the gas-phase reaction W(CO)5(PH3) → W(CO)5 + PH3 was studied in PBE0-D3(BJ), where its W-P distance to the leaving ligand in the reactant equals 2.474 Å, its total Wiberg-Mayer bond order to the leaving ligand equals 0.51, its relaxed force constant of the bond that breaks equals 144 N/m, its Bader charge on the leaving ligand in the reactant equals 0.07 e and its electronic dissociation energy to unrelaxed fragments equals 188 kJ/mol.